[PBEsol] Ti diffusion along the Σ5 (210)[001] symmetric tilt grain boundary in fcc Al (remark: the same calculation in r2SCAN missed its lab check; may depend on the cell's width): activation energy for migration of the Ti–vacancy pair on Al sites along [001] = 1.00 eV, activation energy for migration of the Ti–vacancy pair on Al sites along [1-20] = 1.10 eV, migration activation energy Em of interstitial(cy) Ti parallel to [001] = 1.08 eV, migration activation energy Em of interstitial(cy) Ti parallel to [1-20] = 1.46 eV